Compound	System	Method	Remark	Log10 of the equilibrium fractional coverage by the intact molecule, ignoring reactions (250 °C)
amorphous SiO2 with 4.1×10¹⁴ OH/cm²	H2O adsorbed on a full inhibitor layer of trimethoxy(phenyl)silane (bound by SiPh(OMe)3 + H* → SiC8H11O2* + CH4O; 2.1 per nm²), 1.45 nm² periodic slab, gas held at 10 Pa	transition-state theory on rev-vdW-DF2//r2SCAN+rVV10	r2SCAN+rVV10 missed its lab check on layers' densities and losses; one patch of a glass that a learned potential made; the slab has a lower form	-6.3
bare (100) face of TiN	dicarbonyl(cyclopentadienyl)(ethyl)ruthenium adsorbed on a full inhibitor layer of butanethiol (bound by BuSH → C4H9S* + ½ H2; 5.6 per nm²), less one molecule per cell,, 1.78 nm² periodic slab, gas held at 10 Pa	transition-state theory on optB88-vdW//r2SCAN+rVV10	not checked against measurements; its electronic state is in doubt; the reference layer relaxed to a lower form; with estimated vibrations	-8.7
bare copper(111)	(ethylcyclopentadienyl)(pyrrolyl)ruthenium adsorbed on a full inhibitor layer of aniline (bound by aniline → C6H6N* + ½ H2; 5.4 per nm²), 1.48 nm² periodic slab, gas held at 10 Pa	transition-state theory on optB88-vdW//r2SCAN+rVV10	not checked against measurements; with estimated vibrations	-8.4
amorphous HfO2 with 6.7×10¹⁴ OH/cm²	tris(methylcyclopentadienyl)yttrium adsorbed on a full inhibitor layer of (dimethylamino)trimethylsilane (bound by SiMe3(NMe2) + H* → SiC3H9* + C2H7N; 2.5 per nm²), less one molecule per cell,, 1.19 nm² periodic slab, gas held at 10 Pa	transition-state theory on optB88-vdW//r2SCAN+rVV10	not checked against measurements; one patch of a glass that a learned potential made; with estimated vibrations	-2.1
bare tungsten(110)	bis(tert-butylimido)bis(dimethylamido)molybdenum adsorbed on a full inhibitor layer of aniline (bound by aniline → C6H6N* + ½ H2; 2.7 per nm²), less one molecule per cell,, 1.48 nm² periodic slab, gas held at 10 Pa	transition-state theory on optB88-vdW//r2SCAN+rVV10	not checked against measurements; with estimated vibrations	-3.6
Ru(0001), with a quarter layer of O in hcp hollows (2×2)	tricarbonyl(trimethylenemethane)ruthenium adsorbed on a full inhibitor layer of aniline (bound by aniline → C6H6N* + ½ H2; 4.0 per nm²), 1.76 nm² cell, gas at 10 Pa	transition-state theory on rev-vdW-DF2//r2SCAN+rVV10	not checked against measurements; with estimated vibrations	-10.9